First-principles data

[DFT-r2SCAN] Hf2Nb2Al3 (P6/mmm): width of hyperbolic range = 0.00 eV, mean interband ε2 from 800 to 2500 nm = 47
[DFT-r2SCAN] TiTaCr (Imma): width of hyperbolic range = 0.00 eV, mean interband ε2 from 800 to 2500 nm = 43
[DFT-r2SCAN] Y6Ag5Bi (Immm): width of hyperbolic range = 0.00 eV, mean interband ε2 from 800 to 2500 nm = 29
[DFT-r2SCAN] ScPd5Ag2 (I4/mmm): width of hyperbolic range = 0.00 eV, mean interband ε2 from 800 to 2500 nm = 39
[DFT-r2SCAN] Ba2Ag3ZnGa4 (P-4m2): width of hyperbolic range = 0.00 eV, mean interband ε2 from 800 to 2500 nm = 36
[r2SCAN+rVV10] Y5Te4S (I4/mmm): width of hyperbolic range = 0.57 eV, mean interband ε2 from 800 to 2500 nm = 14
[DFT-r2SCAN] Zr2Pt2Ga (C2/c): width of hyperbolic range = 0.00 eV, mean interband ε2 from 800 to 2500 nm = 42
[DFT-r2SCAN] Sr2Pt4Zn3Si (P-4m2): width of hyperbolic range = 0.00 eV, mean interband ε2 from 800 to 2500 nm = 38
[DFT-r2SCAN] Y2PdPt3Al4 (P-4m2): width of hyperbolic range = 0.00 eV, mean interband ε2 from 800 to 2500 nm = 39
[DFT-r2SCAN] DyRhZn (Pnma): width of hyperbolic range = 0.00 eV, mean interband ε2 from 800 to 2500 nm = 37
[DFT-r2SCAN] Sc5Ir4Ag (P4/mmm): width of hyperbolic range = 0.00 eV, mean interband ε2 from 800 to 2500 nm = 53
[DFT-r2SCAN] Sr2Ag3ZnGa4 (P-4m2): width of hyperbolic range = 0.00 eV, mean interband ε2 from 800 to 2500 nm = 32
[DFT-r2SCAN] Sc2TiGa9 (P4/mmm): width of hyperbolic range = 0.00 eV, mean interband ε2 from 800 to 2500 nm = 32
[DFT-r2SCAN] La6Mg5Ga (Cmmm): width of hyperbolic range = 0.00 eV, mean interband ε2 from 800 to 2500 nm = 34
[DFT-r2SCAN] CaPdGa (Pnma): width of hyperbolic range = 0.00 eV, mean interband ε2 from 800 to 2500 nm = 34
[DFT-r2SCAN] YMgInGa (Pmmm): width of hyperbolic range = 0.00 eV, mean interband ε2 from 800 to 2500 nm = 25
[DFT-r2SCAN] Zr2NiSi (P21/m): width of hyperbolic range = 0.00 eV, mean interband ε2 from 800 to 2500 nm = 35
[r2SCAN+rVV10] Nb2S (P4/nmm): width of hyperbolic range = 0.00 eV, mean interband ε2 from 800 to 2500 nm = 45
[DFT-r2SCAN] Ni2ZrIn (Pmma): width of hyperbolic range = 0.00 eV, mean interband ε2 from 800 to 2500 nm = 43
[DFT-r2SCAN] CaCu5-type ThNi5: width of hyperbolic range = 0.00 eV, mean interband ε2 from 800 to 2500 nm = 48
[DFT-r2SCAN] Zr5RuRh4 (P4/mmm): width of hyperbolic range = 0.00 eV, mean interband ε2 from 800 to 2500 nm = 27
[DFT-r2SCAN] Li3Hg2Tl (P4/mmm): width of hyperbolic range = 0.00 eV, mean interband ε2 from 800 to 2500 nm = 31
[DFT-r2SCAN] Co6Zn2CN (P4/mmm): width of hyperbolic range = 0.00 eV, mean interband ε2 from 800 to 2500 nm = 28
[DFT-r2SCAN] CaLaPd4In2 (P-6m2): width of hyperbolic range = 0.00 eV, mean interband ε2 from 800 to 2500 nm = 26
[DFT-r2SCAN] Fe2AlGe (P4/mmm): width of hyperbolic range = 0.00 eV, mean interband ε2 from 800 to 2500 nm = 23
[r2SCAN+rVV10] Cs3Ag2CaBr9 (P-3m1): width of hyperbolic range = 0.00 eV, mean interband ε2 from 800 to 2500 nm = 7.2
[DFT-r2SCAN] TaNb2W2 (Cmcm): width of hyperbolic range = 0.00 eV, mean interband ε2 from 800 to 2500 nm = 28
[DFT-r2SCAN] Ti6TaIr5 (Immm): width of hyperbolic range = 0.00 eV, mean interband ε2 from 800 to 2500 nm = 46
[DFT-r2SCAN] BaAg2Zn3 (C2/m): width of hyperbolic range = 0.00 eV, mean interband ε2 from 800 to 2500 nm = 46
[DFT-r2SCAN] YCu8In3 (R3m): width of hyperbolic range = 0.00 eV, mean interband ε2 from 800 to 2500 nm = 63
[DFT-r2SCAN] NaIr3B2 (P6/mmm): width of hyperbolic range = 0.00 eV, mean interband ε2 from 800 to 2500 nm = 23
[DFT-r2SCAN] Ca2LaPd2 (P21/m): width of hyperbolic range = 0.00 eV, mean interband ε2 from 800 to 2500 nm = 32